DFT results

- Na2CdCl4 (space group Cmmm): PET-OMAD-S (machine-learned potential) ΔH_f -1.54 eV/atom
- Ti3As (space group I-4), Nb substituting for Ti (next to 2 As and 10 Ti), 1 in 24: HSE06 hybrid DFT (remark: doubtful: it includes the strain energy of another functional's geometry) ΔE_sub 0.03 eV
- Ni5YB2 (space group Immm), neutral vacancy on the B sublattice, 32-atom host supercell: GGA-PBEsol DOS within ~0.4 eV of E_F 0.594 states/eV per atom
- As2Se3, substitutional Br on the Se site (3-fold site) in a sheet, 1/27 substitution: r2SCAN meta-GGA (remark: doubtful) work function Φ 4.48 eV
- ZrMnPt2 (space group I4/mmm), neutral Mn vacancy, 32-atom cell: PBEsol+DMFT max. long-lived d moment (PM state) 3.834 Bohr magnetons, largest equal-time local magnetic moment of any d shell 3.935 Bohr magnetons
- Cd3Hg4STe6 (space group Cm): GGA-PBEsol theoretical E_gap (HOMO-LUMO) 0.000 eV
- trirutile Ta2NiO6, substitutional Ca on the Ta site, 1/8 substitution: r2SCAN+rVV10 theoretical widest gap in the density of states around E_F 0.459 eV
- Zn3Hg2Se4Te (space group R3m): HSE06 hybrid DFT ΔH_f -0.57 eV/atom
- PdRhScMg (110) surface (space group F-43m), t_film = 6.7 Å: r2SCAN meta-GGA DOS within ~0.2 eV of E_F 0.468 states/eV per atom
- CdPb2S3 (100) surface (space group Imm2), t_film = 4.2 Å: GGA-PBEsol theoretical smallest direct gap 1.876 eV
- AuSb4Te7 (space group P-3m1), substitutional Pb on the Sb site (site 2 of 2), 1/12 substitution: r2SCAN+rVV10 ΔE_sub -0.51 eV
- BiAsS3 (space group Pnma), (010) surface, 7.5 Å film: HISS ionization energy 5.97 eV
- InB4Sb5 (space group Cm), neutral vacancy on the B sublattice (site 2 of 2), vs. pure elements, 30 atoms/cell: GGA-PBEsol formation energy 0.07 eV
- Ni4Si (110) surface (space group I4/m), t_film = 11.5 Å: r2SCAN meta-GGA work function Φ 4.50 eV
- Mg4CsAs3 (space group P4/mmm): HSE06 hybrid DFT theoretical widest gap in the density of states around E_F 1.826 eV, theoretical E_gap (HOMO-LUMO) 1.826 eV
- Pt6TiMg (space group P4/mmm), neutral Pt antisite on the Mg site, 32-atom host supercell: GGA-PBEsol DOS within ~0.4 eV of E_F 0.723 states/eV per atom
- Pt3Nb2S6Se4 (space group P3m1), substitutional Ta on the Nb site (next to 6 S), 1/6 substitution: r2SCAN+rVV10 a-axis lattice constant 3.538 Å, average nearest-neighbor distance at the 6-coordinate dopant site 2.487 Å, relative change in volume per atom 0.377 %
- Mo2WNb (110) surface (space group F-43m), t_film = 4.5 Å: MS-PBEl work function Φ 4.26 eV
- Pd2LuSi2 (space group I4/mmm), neutral vacancy on the Pd sublattice, vs. pure elements, 25 atoms/cell: r2SCAN+SOC formation energy 1.88 eV
- ZnAg4Cu2O8 (space group I4/mmm): DFT-LDA (remark: doubtful: it includes the strain energy of another functional's geometry) mixing energy relative to Cu6ZnO8 and Ag6ZnO8 in the Fm-3m structure 0.092 meV/atom
- PtLa2Si2 (space group C2/m): SevenNet-0 (machine-learned potential) B_0 76 GPa
- Hf4O (space group R-3), neutral N interstitial, 30-site supercell, μ_O at the O-rich limit: r2SCAN+D3(BJ)-ATM formation energy -4.10 eV
- PdTa2S6 (space group C2/m), substitutional Fe on the Pd site, 1/5 substitution: DFT-LDA (remark: doubtful: it includes the strain energy of another functional's geometry) ΔE_sub 0.62 eV
- Ir2W3NbTa4 (space group Amm2): HSE06 hybrid DFT (remark: doubtful: the cell and its end members may not have kept one structure) mixing energy relative to Ta2W2Ir and Ta2Nb2Ir in the I4/mmm structure -25.92 meV/atom